Simulation summary

Li2HgSiO4 in I-42m | r2SCAN, for one domain at 0 K | magnitude of the longitudinal piezoelectric coefficient d_33 along c 0.0 pC/N
ordered Mg₀.₅Zn₀.₅S in Pna2₁, temperature: 300 | r2SCAN meta-GGA | maximum directional lattice thermal conductivity at room temperature from the Boltzmann transport equation with r2SCAN 13.39 W/(m·K) | isotopically pure average lattice thermal conductivity at room temperature (r2SCAN, BTE) 13.01 W/(m·K) | τ_4ph⁻¹/τ_tot⁻¹ for heat-carrying modes (r2SCAN-BTE, T = 300 K) 8.2 % | phonon mean free path at 50% cumulative lattice thermal conductivity at room temperature (BTE, r2SCAN) 188.8 nm | κ_L along a at room temperature (BTE, r2SCAN) 11.76 W/(m·K) | phonon thermal conductivity along b at room temperature from r²SCAN Boltzmann transport calculations 12.64 W/(m·K)
Cr₄SnS₈ in F-43m | r2SCAN meta-GGA | atomic volume 19.7 A^3/atom
CuInSnSe4 in I-4 | Boltzmann equation in the hybrid HSE06 | off-diagonal share of the lattice thermal conductivity at room temperature in an HSE06 BTE calculation 1.20 % | ratio of maximum to minimum directional lattice thermal conductivity at room temperature from the Boltzmann transport equation with HSE06 1.58 | smallest eigenvalue of κ_lat (HSE06, phonon BTE, T = 300 K) 3.71 W/(m·K) | average phonon linewidth-to-frequency ratio at room temperature from the Boltzmann transport equation with HSE06 1.60 % | HSE06 lattice thermal conductivity κ_lat at room temperature, averaged over x, y and z 4.43 W/(m·K)